First-principles data

At the r²SCAN+rVV10 level, tetrakis(dimethylamido)hafnium adsorbed on a full inhibitor layer of aniline (bound by aniline → C6H6N* + ½ H2; 3.5 per nm²) on W(110), with half a layer of O in threefold hollows (2×1) (1.70 nm² cell) shows a minimum interatomic distance between Hf of the adsorbed molecule and H of the inhibitor layer of 3.12 Å, a height of the precursor Hf atom above the topmost heavy atom of the undisturbed layer of 3.7 Å and a Bader charge of the adsorbate of 0.01 e.

At the transition-state theory on rev-vdW-DF2//r²SCAN+rVV10 level, the reaction Ru(tmm)(CO)3 → Ru(tmm)(CO)2* + CO (Ru(tmm)(CO)3 = tricarbonyl(trimethylenemethane)ruthenium) at a full inhibitor layer of pinacolborane (bound by HBpin + H* → BC6H12O2* + H2; 1.7 per nm²) on amorphous Si3N4 with 4.3 NH2 and 4.3 NH per nm² (1.16 nm² cell, gas at 10 Pa) (remark: not checked against measurements; a spectator ligand has slipped on or left its metal; from a constrained structure, not a true saddle; its edge-sharing tetrahedra may be unusually reactive; one patch of a glass that a learned potential made; the constraint may raise the top; the slab has a lower form; with estimated vibrations) shows a base-10 logarithm of the per-site net rate in s⁻¹ at 150 °C, assuming no competing reactions of -32.8, a base-10 logarithm of the per-site net rate in s⁻¹ at 250 °C, assuming no competing reactions of -26.6 and a base-10 logarithm of the per-site net rate in s⁻¹ at 350 °C, assuming no competing reactions of -22.3.

At the r²SCAN+rVV10 level, the reaction C6H4N3* + H2O → benzotriazole + OH* at a full inhibitor layer of benzotriazole (bound by benzotriazole + OH* → C6H4N3* + H2O; 4.2 per nm²) on amorphous HfO2 surface bearing 6.7 OH groups per nm² (1.19 nm² surface unit cell) (remark: one patch of a glass that a learned potential made) shows an atoms-in-molecules (AIM) charge of the reacting Hf atom at the transition state of 2.69 e, an atoms-in-molecules (AIM) charge of the reacting O atom at the transition state of -1.28 e and an atoms-in-molecules (AIM) charge of the reacting H atom at the transition state of 0.60 e.

At the transition-state theory on r²SCAN+rVV10 level, the reaction [C4H9S]* + GaMe3 → Me* + [C4H9S]GaMe2 (GaMe3 = trimethylgallium) at a full inhibitor layer of butanethiol (bound by BuSH → C4H9S* + ½ H2; 5.6 per nm²) on clean TiN(100) (1.78 nm² surface unit cell, gas-phase pressure of 10 Pa) (remark: not checked against measurements; from a constrained structure, not a true saddle; its electronic state is in doubt; the products lie above the transition state; the reference layer relaxed to a lower form; the top may be a constrained point on the way into the layer; with estimated vibrations) shows an Arrhenius activation energy of the reaction from the adsorbed state at 250 °C of 1.87 eV, a log10 of the attempt frequency for reaction from the adsorbed state in s⁻¹ at 250 °C of 10.6 and a log10 of the first-order rate constant for reaction of the adsorbed species, in s⁻¹, at 250 °C of -7.4.

At the optB88-vdW//r²SCAN+rVV10 level, the reaction O-H* + SiMe2(NMe2)2 → O-SiMe2(NMe2)* + HNMe2 (SiMe2(NMe2)2 = bis(dimethylamino)dimethylsilane) on model of the native oxide film on cobalt, wurtzite CoO(0001) with bridging OH at a surface density of 5.7 nm⁻² (1.40 nm² surface unit cell) (remark: r2SCAN+rVV10 missed its lab check on barriers; a lower path may exist; includes a rearrangement of the surface; this method nearly closes the oxide's gap) shows an activation barrier from the adsorbed state of 0.80 eV.

At the r²SCAN+rVV10 level, the reaction Mo(C6H6)2 → Mo(C6H6)* + C6H6 on amorphous MoO3 with an OH density of 4.1 nm⁻², as a model of native Mo oxide (1.46 nm² surface unit cell) (remark: not checked against measurements; a structure isn't fully relaxed; one patch of a glass that a learned potential made; other bonds change too) shows an overall reaction energy, separated reactants to separated products of -1.45 eV.

According to r²SCAN+rVV10, the reaction Ru(EtCp)2 → C14H17Ru* + H* (by C-H scission; Ru(EtCp)2 = bis(ethylcyclopentadienyl)ruthenium) at a full inhibitor layer of 1,2-ethanedithiol (bound by ethanedithiol → C2H5S2* + ½ H2; 6.1 per nm²), less one molecule per cell, on bare Cu(111) (1.48 nm² cell) (remark: the inhibitors move aside, over an unknown barrier; the reference layer relaxed to a lower form) has a C–H distance of the forming or breaking bond in the activated complex of 1.86 Å, a H–Cu distance of the forming or breaking bond in the activated complex of 1.62 Å and a C–Cu distance of the forming or breaking bond in the activated complex of 2.25 Å.

At the optB88-vdW//r²SCAN+rVV10 level, the reaction Ge-H* + SiCl4 → Ge-SiCl3* + HCl on Ge(100)-(2×1):H with one H per dimer atom (1.28 nm² surface unit cell) (remark: not checked against measurements) shows an energy of the adsorbed products relative to the separated reactants of -0.07 eV, an overall reaction energy, separated reactants to separated products of 0.12 eV and a desorption energy E_des of the gas-phase product of 0.19 eV.

According to transition-state theory on optB88-vdW//r²SCAN+rVV10, the reaction O-H* + WF6 → O-WF5* + HF at a full inhibitor layer of (dimethylamino)trimethylsilane (bound by SiMe3(NMe2) + H* → SiC3H9* + C2H7N; 2.7 per nm²) on amorphous Al2O3 surface bearing 7.2 OH groups per nm² (1.11 nm² surface unit cell, gas-phase pressure of 10 Pa) (remark: not checked against measurements; one patch of a glass that a learned potential made; the slab has a lower form; with estimated vibrations) has a base-10 logarithm of the per-site net rate in s⁻¹ at 250 °C, assuming no competing reactions of -11.1, a base-10 logarithm of the per-site net rate in s⁻¹ at 400 °C, assuming no competing reactions of -8.8 and a base-10 logarithm of the per-site net rate in s⁻¹ at 550 °C, assuming no competing reactions of -7.3.

According to transition-state theory on optB88-vdW//r²SCAN+rVV10, the reaction [C5H5N]* + Ru(tmm)(CO)3 → [C5H5N]Ru(tmm)(CO)2* + CO (Ru(tmm)(CO)3 = tricarbonyl(trimethylenemethane)ruthenium) at a full inhibitor layer of pyridine (bound by pyridine → pyridine*; 1.9 per nm²) on amorphous RuO2 film on Ru(0001) bearing 3.8 OH/nm² (model of the native oxide on Ru) (1.57 nm² surface unit cell, gas-phase pressure of 10 Pa) (remark: not checked against measurements; an upper limit; from a constrained structure, not a true saddle; its electronic state is in doubt; one patch of a glass that a learned potential made; other bonds change too; the reference layer relaxed to a lower form; the true top may be higher; with estimated vibrations) has a log10 of the first-order rate constant for reaction of the adsorbed species, in s⁻¹, at 250 °C of -14.1.

At the optB88-vdW//r²SCAN+rVV10 level, the reaction Al(iBu)3 → Al(iBu)2* + iBu* (Al(iBu)3 = triisobutylaluminium) at a full inhibitor layer of (dimethylamino)trimethylsilane (bound by SiMe3(NMe2) → SiC5H14N* + ½ H2; 2.0 per nm²), less one molecule per cell, on bare Mo(110) (1.54 nm² cell) (remark: not checked against measurements) shows an apparent barrier (transition state vs. separated reactants) of -1.98 eV, an activation barrier from the adsorbed state of 0.14 eV, a TS energy on the inhibited surface relative to that on the uninhibited surface, each at its best site of 0.56 eV and an energy of the adsorbed products relative to the separated reactants of -2.38 eV.

According to rev-vdW-DF2//r²SCAN+rVV10, tricarbonyl(trimethylenemethane)ruthenium adsorbed on a full inhibitor layer of butanethiol (bound by BuSH + OH* → C4H9S* + H2O; 5.8 per nm²) on hydroxylated (0001) surface of hexagonal La2O3 with 10.0 OH groups per nm² (1.20 nm² surface unit cell) (remark: not checked against measurements; the slab has a lower form; the surface has many forms, and lower ones may exist) has an E_ads of the molecule (negative = bound) of -0.27 eV.